Compound; Space group; Case; Functional; Result
GaNi2Ti3; P4/mmm; -; MACE-MPA-0 (machine-learned potential); V/N 14.4 A^3/atom
GaAlAs2; P3m1; +0.5% biaxial strain in the (0001) plane; GFN1-xTB (tight binding); "elastic strain energy 0.477 meV per atom; half-trace of the in-plane stress tensor (compression negative) 0.660 GPa"
Zn2MgAsClI2; Pm; -; r2SCAN; enthalpy of formation -0.94 eV per atom
Cu3Ru2; I4/mmm; -; r2SCAN; enthalpy of formation 0.29 eV per atom
NiWTi2; Fm-3m; +1% [001] uniaxial strain; EAM (force field); "elastic strain energy 0.263 meV per atom; σ (uniaxial, tension positive) 0.530 GPa"
RhMo2V3; P4/mmm; in the Ta3Mo2Rh lattice; r2SCAN; "mean NN distance 2.744 Å; average distance from the V site to its 14 nearest neighbors 2.958 Å"
Pb2Ge3C; Imm2; -; PBEsol; "ρ 7.584 g/cm³; mean NN distance 2.267 Å; lattice constant a 3.149 Å; cell parameter along the b axis 13.77 Å; unit-cell edge length c 6.510 Å; average distance from the Pb site to its 4 nearest neighbors 2.996 Å"
YScZn2Ga2; P-3m1; -; r2SCAN; V/N 18.7 A^3/atom
BaSr3Mg2Sb2As2; Cm; -; vdW-DF; electron effective mass m* 0.15 m0
Pb3SnC2Ge2; Pmm2; under biaxial strain of -0.8% in the (001) plane; HSE06; calculated bandgap energy 0.00 eV
NbHfC2; R-3m; -; PBEsol; "ab-plane ρ × λ 11.14 10⁻¹⁶ Ω m²; ρλ along the c-axis 9.837 10⁻¹⁶ Ω m²"
AgGeSiP3; Cm; -; PET-OMAD-S (machine-learned potential); "lowest optical-branch frequency at the BZ center (negative for an imaginary mode) 67.15 cm⁻¹; average κL at 300 K 9.336 W/mK; directionally averaged lattice thermal conductivity at 300 K without isotope scattering 9.493 W/mK"